Calculated properties

We ran r²SCAN+U on Mg₂FeV₃O₁₁ (P1̄) and found that its electron density of states mass is 11 m_e, its effective density of conduction states at 300 K is 9.3e+20 per cm³, its distance to the next conduction band of its spin is 0.09 eV, its hole mass is 18 m_e, its hole density of states mass is 9.3 m_e and its effective density of valence states at 300 K is 7.1e+20 per cm³.
We ran r²SCAN+U on KPuIrO₆ (Imma) and found that its field gradient Vzz (K) is 0.57 ×10²¹ V/m², its field gradient's asymmetry (K) is 0.96, its quadrupole coupling size (K) is 0.835 MHz and its highest NQR line (K) is 0.477 MHz.
We ran r²SCAN on Sr₂Ag₄In₅ (Fmmm) and found that its plasma frequency is 4.32 eV, its rms Fermi velocity is 6.93 ×10⁵ m/s, its resistivity times mean free path is 19.6 ×10⁻¹⁶ Ω m², its lowest plasma frequency is 4.06 eV, its highest plasma frequency is 4.56 eV and its resistivity times mean free path along best axis is 18.5 ×10⁻¹⁶ Ω m².
When AgSn₅ (Cmmm) is calculated with r²SCAN, the electrons per atom (filled shells, Ag 4d) is 9.8, the band centre from the Fermi level (filled shells, Ag 4d) is -4.90 eV, the electrons per atom (filled shells, Sn 5s) is 1.7, the band centre from the Fermi level (filled shells, Sn 5s) is -6.66 eV, the electrons per atom (filled shells, Sn 5p) is 2.4 and the band centre from the Fermi level (filled shells, Sn 5p) is -3.36 eV.